| Crystal | Symmetry | Case | Functional | Result |
|---|---|---|---|---|
| HfPdNiAl | P-6m2 | (11-20) surface, 8.3 Å film | HSE06 | mean density of states in a window of roughly ±0.2 eV centred on EF 0.394 states/eV per atom |
| CaNiIn4 | Cmcm | (110) surface, 8.5 Å film | PBEsol | mean density of states in a window of roughly ±0.2 eV centred on EF 0.627 states/eV per atom |
| MgZrPd2 | P4/mmm | (110) surface, 9.1 Å film | HSE06 | mean density of states in a window of roughly ±0.2 eV centred on EF 0.485 states/eV per atom |
| RuAgCu2 | P3m1 | (11-20) surface, 8.0 Å film | BEEF-vdW | mean density of states in a window of roughly ±0.2 eV centred on EF 0.718 states/eV per atom; spin polarization ratio near the Fermi energy 5.15 % |
| Nb₅W₂ | I4/mmm, tetragonal | - | r²SCAN | mean density of states in a window of roughly ±0.2 eV centred on EF 0.931 states/eV per atom |
| Ca4PdAg | P4/mcc | (101) surface, 9.5 Å film | PBEsol | mean density of states in a window of roughly ±0.2 eV centred on EF 0.686 states/eV per atom |
| CoPt₃Ni₃ | R3m, rhombohedral | (11-20) face, film 5.3 angstroms in thickness | GAM | mean density of states in a window of roughly ±0.2 eV centred on EF 1.633 states/eV per atom; spin polarization ratio near the Fermi energy -75.61 %; maximum local spin moment 2.091 μB |
| Ca₄Ag₂Ga | R-3m, rhombohedral | (10-11) face, film 8.8 angstroms in thickness | r²SCAN+D3(BJ) | mean density of states in a window of roughly ±0.2 eV centred on EF 0.500 states/eV per atom |
| Ir₂Zn₂B | P4/mbm, tetragonal | (100) face, film 5.7 angstroms in thickness | HSE06 | mean density of states in a window of roughly ±0.2 eV centred on EF 0.283 states/eV per atom |
| Ti₃CuAl₂ | P2/m, monoclinic | (001) face, film 6.8 angstroms in thickness | r²SCAN+D3(BJ)-ATM | mean density of states in a window of roughly ±0.2 eV centred on EF 1.111 states/eV per atom |
| Mg₃CuAl₃Ge₂ | P-62m, hexagonal | (10-10) face, film 11.6 angstroms in thickness | PBEsol | mean density of states in a window of roughly ±0.2 eV centred on EF 0.279 states/eV per atom |
| Sc₃Sb₂Te | - | (010) film, slab thickness ca. 12 Å, Miller indices {110} referred to the underlying cubic lattice | SOGGA | mean density of states in a window of roughly ±0.2 eV centred on EF 0.656 states/eV per atom |
| MgTi₄N₅ | Immm, orthorhombic | - | PBEsol | mean density of states in a window of roughly ±0.2 eV centred on EF 0.313 states/eV per atom |
| Ti5CN4 | I4/mmm | (110) surface, 6.3 Å film | r²SCAN | mean density of states in a window of roughly ±0.2 eV centred on EF 0.345 states/eV per atom |
| Mn | P63/mmc | - | r²SCAN | mean density of states in a window of roughly ±0.2 eV centred on EF 1.159 states/eV per atom; avg. Fermi velocity vF 3.046 10⁵ m/s |
| YNiCuSi₂ | I-4m2, tetragonal | (100) face, film 5.9 angstroms in thickness | PBEsol | mean density of states in a window of roughly ±0.2 eV centred on EF 0.676 states/eV per atom |